Calculated properties

formula & space group & method & result & expt. \\
\hline
calcium zirconium phosphate & R-3 & r2SCAN meta-GGA & ρ 3.16 g/cc; formation energy with respect to competing phases -3 meV/atom; cohesive energy of the solid 6.26 eV per atom & - \\
tin monophosphide & Cmcm & r2SCAN meta-GGA & ρ 5.38 g/cc; formation energy with respect to competing phases 167 meV/atom; DOS at the Fermi level 0.33 per eV per atom & SnP (GeP type, tetragonal, I4mm): density = 5.68 g/cm³ (high-pressure phase quenched to ambient, powder X-ray diffraction) \\
NbW3 & R-3m & r2SCAN meta-GGA & ρ 16.37 g/cc; formation energy with respect to competing phases 8 meV/atom; cohesive energy of the solid 7.64 eV per atom; DOS at the Fermi level 0.41 per eV per atom & - \\
Mg4B6O12S & I-43m & r2SCAN meta-GGA & ρ 2.83 g/cc; formation energy with respect to competing phases -10 meV/atom; cohesive energy of the solid 6.20 eV per atom & - \\